DFT results

* clean NiAl(110) surface, Si atom (bonded to H and Cl, and to 2 Ni of the surface) of intact adsorbed SiH3Cl, coverage 1.08 × 10¹⁴ cm⁻²: r²SCAN ΔSCF on r²SCAN+rVV10 geometries (remark: its lab check passed, but had no case like this; partly dissociated, with a bond stretched by over 18%; at best metastable, as a reacted form is lower) BE(Si 2p3/2) relative to the Fermi edge with single-line experimental calibration 100.77 eV
* F-terminated α-Al2O3(0001) (10.2 F/nm²), reaction Al(C2H5)* + F* + Zn(C2H5)2(g) → Al(C2H5)2* + ZnF(C2H5)(g) at a top Al atom (originally bonded to 3 F and 3 O), rebuilt surface, 1.37 nm² simulation cell: ωB97M-V//r²SCAN+rVV10 (remark: not checked against measurements; a state may be metastable; the starting site has a lower form; the surface has many rebuilt forms, and lower ones may exist) energy of reaction for ligand uptake 1.71 eV
* reaction BiF4⁺(g) → BiF3(g) + F⁺(g): ωB97M-V//ωB97X-D3(BJ) (remark: not checked against measurements; unsure, as CCSD(T) disagrees) dissociation energy (T = 0 K) 7.06 eV
* (110) face of bare tungsten, ordered monolayer of the alcohol C8H18O (R-OH → RO* + ½ H2, R = octyl): r²SCAN+rVV10 on rev-vdW-DF2 geometries (remark: this kind of calculation missed its lab check) most favourable monolayer density in terms of energy per molecule (of 3.54, 4.04 and 4.72) 3.54 molecules/nm²
* interstitial O in amorphous InGaZnO4, at a site where it rests at charge 0 as a peroxide ion, with O bonded to Ga at 1.84 Å, In at 2.18 Å, and O bonded to Zn at 1.98 Å, Zn at 2.02 Å: DD-PBE0 (remark: a learned potential made the glass; not checked against measurements, and a related check on crystals missed; a single hole may be bound too weakly; one site in one model) charge-state transition level (0/-1) under the CBM 1.04 eV, charge-state transition level (-1/-2) under the CBM 1.75 eV, charge-state transition level (0/-1) referenced to the VBM 2.56 eV, charge-state transition level (-1/-2) referenced to the VBM 1.85 eV
* In-Ga-Zn oxide (amorphous, 1:2:1 metal atomic ratio), O atom (bonded to 2 In, 1 Ga and 1 Zn at 1.86 to 2.24 Å), pristine structure from quench run 2: r²SCAN with semicore states (remark: such values missed their lab check; a learned potential made the glass; the sign means little, as η is near 1) electric quadrupole coupling constant C_Q of the O-17 nucleus -2.50 MHz
* bare TiN(100), reaction WCl5 → WCl4* + Cl* at a full inhibitor layer of aniline (bound by aniline → C6H6N* + ½ H2; 4.5 per nm²), 1.78 nm² cell: rev-vdW-DF2//r²SCAN+rVV10 (remark: not checked against measurements) reaction energy from the separated reactants to the adsorbed products -0.08 eV
* vacant O site near the boundary between non-crystalline Al2O3 and non-crystalline In3GaZn2O8, z = 4.2 Å into a-Al2O3 (z = 0 at interface 2), bonding neighbors: 3 Al: HSE06 hybrid DFT (remark: one site in one model; this method missed its lab check) isotropic 27Al hyperfine splitting constant of the atom bearing the most spin density, in the +1 charge state 927.6 MHz
* gaseous CuCp(CNMe), name: (cyclopentadienyl)(methyl isocyanide)copper: r²SCAN-D4//ωB97X-D3(BJ) (remark: not checked against measurements) ionization energy without geometry relaxation 7.04 eV, adiabatic ionization potential 6.97 eV
* splitting of surface-bound MoF3 into surface-bound MoF2 and one fluorine adatom on the (001) face of beta-Mo2N terminated by molybdenum and nitrogen: RPBE//rev-vdW-DF2 (remark: this method puts whole depositions too far uphill) ΔE of reaction with adsorbates at infinite separation 0.00 eV
* pair of neutral Ba and Ir atoms in vacuum, putative electronic ground state: scalar-relativistic r²SCAN ΔE from the lowest to the next-lowest electronic configuration found at R = 0.9 Å 0.69 eV, ΔE from the lowest to the next-lowest electronic configuration found at R = 2.2 Å 0.19 eV
* TaH adsorbed on the N termination of epsilon-TaN(10-11): r²SCAN+rVV10//rev-vdW-DF2 (remark: the same calculation in rev-vdW-DF2 missed its lab check) ΔE_form with Ta(s) and H2(g) as reference states 0.53 eV
* Si substituting for Co at the coincidence interface of Si-terminated CoSi2(111) with two sheets of graphene, one antisite atom per 1.10 nm², matched at 3:7 surface cells, rotated by 10.9°, graphene strained by 0.1% and 0.1%: RPBE+D4 (remark: not checked against measurements; an idealized interface, with no sites tried inside the graphene) energy change on moving the solute from a substitutional site in bulk CoSi2 to the most stable segregation site -1.40 eV
* Ge–Si oxidation by HO2⁻(aq) in SiGe modeled as the GeH(SiH3)F-SiH3 cluster, stepwise oxidative pathway, 1 M etchant, 3 added explicit waters: LC-ωPBE-D3(BJ)/SMD//B3LYP-D4 (remark: this method missed its lab check; ωB97M-V's barriers for Ge and SiGe are far above those from measured etch rates) largest free energy barrier at 25 °C measured from the reactants or any preceding on- or off-pathway minimum 70.5 kJ mol⁻¹, base-10 logarithm of the per-bond Eyring rate in s⁻¹ at 25 °C and an etchant concentration of 1 mol L⁻¹ 0.4
* gaseous ZrCl4(NHMe2): PBE0-D3(BJ) molecular dipole moment 5.75 D, energy of the highest occupied molecular orbital -8.75 eV, theoretical H-L gap 6.49 eV, zero-point vibrational energy 265.3 kJ mol⁻¹, S° at T = 298 K 475 J/(mol K), harmonic frequency of the strongest IR band 399 cm-1
* C (Fd-3m), sheared along [11-2] on the (111) plane with hydrostatic pressure held at 8 GPa, remaining stresses relaxed, stress and strain referenced to the hydrostatically compressed crystal: RPBE (remark: not checked against measurements) theoretical shear strength at the first true-stress peak 92.9 GPa, engineering shear strain at peak shear stress 32.5 %
* pair of neutral Mg and Sr atoms in vacuum, collision treated classically, repulsive wall only, lowest state found, as a function of relative translational energy: scalar-relativistic MP2 (remark: not checked against measurements; less sure, as one determinant describes the pair poorly) momentum-transfer cross section at 100 eV 3.83 Å², momentum-transfer cross section at 300 eV 2.03 Å², momentum-transfer cross section at 1000 eV 0.983 Å², momentum-transfer cross section at 3000 eV 0.449 Å²
* the gas-phase dissociation SnMe(OMe) → Sn(OMe) + CH3: ωB97M-V//ωB97X-D3(BJ) (remark: not checked against measurements) bond dissociation energy at 0 K 2.49 eV
* trigonal Te (P3121), S on Te's site, with the pure elements as reservoirs: rev-vdW-DF2 with HSE06 band edges (remark: an unsure finite-size correction; not checked against measurements) defect formation energy E^f for a mid-gap Fermi level 0.20 eV, energetically most favorable charge state, Fermi level halfway between VBM and CBM 0.00 e
* the reaction CH3NCCH2* → CH2CNCH2* + H* on Al-terminated RuAl(100): RPBE//rev-vdW-DF2 (remark: not checked against measurements) ΔE of reaction with adsorbates at infinite separation 0.28 eV
* clean (0001) surface of ruthenium, band of the in-plane vibration of H bonded to three Ru (2 modes per cell) at the reacting site before the step Cl* + H* → HCl (earlier: HCl dissociates at a bond to H), lateral cell size 1.0 nm²: rev-vdW-DF2 (remark: such values missed their lab check in r2SCAN+rVV10) harmonic freq. (intensity-weighted avg.) 768 cm-1
* T-phase (P4mm) PbTiO3 (001) layer between two grounded Pt (001) contacts, 9 cation planes thick, ending in PbO, fcc Pt strained to fit the film, abrupt single-domain model: PBEsol on r²SCAN+rVV10 geometries (remark: not checked against measurements; the film is so thin that its interfaces distort its middle) internal electric field along the film normal (positive along the polarization) -1.5 MV/cm
* CCOH* dissociation to CCO* + H* at the (211) surface of iridium: rev-vdW-DF2 (remark: not checked against measurements) ΔE of reaction with adsorbates at infinite separation -0.12 eV
* M-phase (P21/c) ZrO2 (100) film with 6 layers of metal ions and vacuum on both sides, added O coverage of 1 per 28 Å² on each face, bound as peroxide: r²SCAN+rVV10 (remark: not checked against measurements) cation interlayer distance d_1,2, counted from the surface and averaged over the two sides of the slab 2.232 Å, cation interlayer distance d_2,3, counted from the surface and averaged over the two sides of the slab 2.809 Å, cation interlayer distance d_3,4, counted from the surface and averaged over the two sides of the slab 2.260 Å